Calculated properties

- Sr3CoN3 in No. 176, at 300 kelvin: r²SCAN cubic-to-harmonic force ratio in percent at classical thermal displacements 19, percent of heat-carrying phonon scattering due to four-phonon processes 5, percentage of κ_lat carried by phonon coherences 3
- BaAu2SiSe3S in No. 1, at 300 kelvin: r2SCAN+rVV10 cubic-to-harmonic force ratio in percent at classical thermal displacements 20, percent of heat-carrying phonon scattering due to four-phonon processes 14, percentage of κ_lat carried by phonon coherences 7
- LaY3O6 in Ia-3, at 600 K: r²SCAN cubic-to-harmonic force ratio in percent at classical thermal displacements 20, percent of heat-carrying phonon scattering due to four-phonon processes 5, percentage of κ_lat carried by phonon coherences 21
- MgF2 in No. 60, at 300 kelvin: r²SCAN cubic-to-harmonic force ratio in percent at classical thermal displacements 17, percent of heat-carrying phonon scattering due to four-phonon processes 7, percentage of κ_lat carried by phonon coherences 4
- orthoferrite SmFeO3, at 300 kelvin: r2SCAN+U cubic-to-harmonic force ratio in percent at classical thermal displacements 14, percent of heat-carrying phonon scattering due to four-phonon processes 5, percentage of κ_lat carried by phonon coherences 7
- Lu(SeO3)Cl in No. 62, at 600 kelvin: r²SCAN cubic-to-harmonic force ratio in percent at classical thermal displacements 22, percent of heat-carrying phonon scattering due to four-phonon processes 30, percentage of κ_lat carried by phonon coherences 26
- Y2SiCl2 in No. 164, at 600 kelvin: r2SCAN+rVV10 cubic-to-harmonic force ratio in percent at classical thermal displacements 28, percent of heat-carrying phonon scattering due to four-phonon processes 13, percentage of κ_lat carried by phonon coherences 3
- NaAl(AsO4)F in No. 15, at 300 kelvin: r²SCAN cubic-to-harmonic force ratio in percent at classical thermal displacements 15, percent of heat-carrying phonon scattering due to four-phonon processes 12, percentage of κ_lat carried by phonon coherences 9
- AgZnGaF6 in P-31c, at 300 K: r²SCAN cubic-to-harmonic force ratio in percent at classical thermal displacements 21, percent of heat-carrying phonon scattering due to four-phonon processes 17, percentage of κ_lat carried by phonon coherences 23
- PbYCuS3 in No. 62, at 300 kelvin: r²SCAN cubic-to-harmonic force ratio in percent at classical thermal displacements 22, percent of heat-carrying phonon scattering due to four-phonon processes 25, percentage of κ_lat carried by phonon coherences 30
- defect chalcopyrite HgGa2S4 in No. 82, at 600 kelvin: r²SCAN cubic-to-harmonic force ratio in percent at classical thermal displacements 27, percent of heat-carrying phonon scattering due to four-phonon processes 27, percentage of κ_lat carried by phonon coherences 12
- Sr2ScGaS5 in No. 36, at 300 kelvin: r²SCAN cubic-to-harmonic force ratio in percent at classical thermal displacements 20, percent of heat-carrying phonon scattering due to four-phonon processes 8, percentage of κ_lat carried by phonon coherences 7
- Eu4OBr6 in No. 186, at 300 kelvin: r2SCAN+rVV10 cubic-to-harmonic force ratio in percent at classical thermal displacements 21, percent of heat-carrying phonon scattering due to four-phonon processes 12, percentage of κ_lat carried by phonon coherences 27
- BaBi2Al4O12 in No. 87, at 300 kelvin: r²SCAN cubic-to-harmonic force ratio in percent at classical thermal displacements 13, percent of heat-carrying phonon scattering due to four-phonon processes 7, percentage of κ_lat carried by phonon coherences 8
- CaV2O6 in No. 12, at 300 kelvin: r²SCAN cubic-to-harmonic force ratio in percent at classical thermal displacements 15, percent of heat-carrying phonon scattering due to four-phonon processes 21, percentage of κ_lat carried by phonon coherences 11
- HgZnTe2 in Pna21, at 300 K: r2SCAN+rVV10 cubic-to-harmonic force ratio in percent at classical thermal displacements 25, percent of heat-carrying phonon scattering due to four-phonon processes 27, percentage of κ_lat carried by phonon coherences 11
- GeRuTe in No. 14, at 600 kelvin: r²SCAN cubic-to-harmonic force ratio in percent at classical thermal displacements 19, percent of heat-carrying phonon scattering due to four-phonon processes 7, percentage of κ_lat carried by phonon coherences 3
- SrCa2BiN in P4/mmm, at 300 K: r2SCAN+rVV10 cubic-to-harmonic force ratio in percent at classical thermal displacements 14, percent of heat-carrying phonon scattering due to four-phonon processes 10, percentage of κ_lat carried by phonon coherences 3
- ordered BaSe0.25S0.75 in No. 65, at 600 kelvin: r2SCAN+rVV10 cubic-to-harmonic force ratio in percent at classical thermal displacements 27, percent of heat-carrying phonon scattering due to four-phonon processes 14, percentage of κ_lat carried by phonon coherences 7
- FeTh2Se5 in No. 15, at 600 kelvin: r²SCAN cubic-to-harmonic force ratio in percent at classical thermal displacements 25, percent of heat-carrying phonon scattering due to four-phonon processes 11, percentage of κ_lat carried by phonon coherences 33
- La3ScO6 in Cmc21, at 300 K: r²SCAN cubic-to-harmonic force ratio in percent at classical thermal displacements 16, percent of heat-carrying phonon scattering due to four-phonon processes 7, percentage of κ_lat carried by phonon coherences 16
- X2-Lu2SiO5, at 300 kelvin: r²SCAN cubic-to-harmonic force ratio in percent at classical thermal displacements 14, percent of heat-carrying phonon scattering due to four-phonon processes 8, percentage of κ_lat carried by phonon coherences 11
- SrBON in No. 14, at 300 kelvin: r²SCAN cubic-to-harmonic force ratio in percent at classical thermal displacements 13, percent of heat-carrying phonon scattering due to four-phonon processes 6, percentage of κ_lat carried by phonon coherences 14
- LiScPdGe in No. 216, at 600 kelvin: r²SCAN cubic-to-harmonic force ratio in percent at classical thermal displacements 22, percent of heat-carrying phonon scattering due to four-phonon processes 12, percentage of κ_lat carried by phonon coherences 5
- FeCo2B in No. 62, at 600 kelvin: r²SCAN cubic-to-harmonic force ratio in percent at classical thermal displacements 21, percent of heat-carrying phonon scattering due to four-phonon processes 11, percentage of κ_lat carried by phonon coherences 8
- GaAl2CrS6 in No. 15, at 300 kelvin: r²SCAN cubic-to-harmonic force ratio in percent at classical thermal displacements 17, percent of heat-carrying phonon scattering due to four-phonon processes 10, percentage of κ_lat carried by phonon coherences 7
- Cr3B7O13Br in F-43c, at 300 K: r2SCAN+U cubic-to-harmonic force ratio in percent at classical thermal displacements 10, percent of heat-carrying phonon scattering due to four-phonon processes 15, percentage of κ_lat carried by phonon coherences 19
- SbAs2P in Pm, at 300 K: r2SCAN+rVV10 cubic-to-harmonic force ratio in percent at classical thermal displacements 18, percent of heat-carrying phonon scattering due to four-phonon processes 17, percentage of κ_lat carried by phonon coherences 0.00
- Ti3B4 in Immm, at 300 K: r²SCAN cubic-to-harmonic force ratio in percent at classical thermal displacements 12, percent of heat-carrying phonon scattering due to four-phonon processes 1, percentage of κ_lat carried by phonon coherences 0.00
- K2Te3 in No. 62, at 300 kelvin: r2SCAN+rVV10 cubic-to-harmonic force ratio in percent at classical thermal displacements 28, percent of heat-carrying phonon scattering due to four-phonon processes 11, percentage of κ_lat carried by phonon coherences 20
- Ba2CoTeO6 in No. 225, at 600 kelvin: r2SCAN+U cubic-to-harmonic force ratio in percent at classical thermal displacements 25, percent of heat-carrying phonon scattering due to four-phonon processes 17, percentage of κ_lat carried by phonon coherences 12
- InAl2CrS6 in C2/c, at 600 K: r²SCAN cubic-to-harmonic force ratio in percent at classical thermal displacements 25, percent of heat-carrying phonon scattering due to four-phonon processes 15, percentage of κ_lat carried by phonon coherences 17